DFT-HSE06 predicts that Ag2SnSiTe4 (space group P1) (+4.5% uniaxial strain along [010], other dimensions held) has a computed band-gap energy of 0.58 eV.

DFT-HSE06 gives cubic PuSi (space group Pm-3m) a computed band-gap energy of 0.00 eV.

revTPSS gives monoclinic Sr₂CaGa₂As₄ (space group C2/m) a computed band-gap energy of 0.00 eV.

WC predicts that trigonal FrLi₃S₂ (space group P-3m1) has a computed band-gap energy of 2.46 eV.